Calculated properties

At the r2SCAN+rVV10 level, orthorhombic Fr3 Mo1 S4 [Pmmn] shows a sizes of spin moments (with spin-orbit coupling, Mo) of 0.57 μB and a net spin moment (with spin-orbit coupling) of 1.00 μB per formula unit.

At the r2SCAN+rVV10 level, orthorhombic Am2 Cl8 Fr5 I1 S4 [Immm] shows a sizes of spin moments (with spin-orbit coupling, Am) of 5.31 μB and a sizes of spin moments (with spin-orbit coupling, S) of 0.16 μB.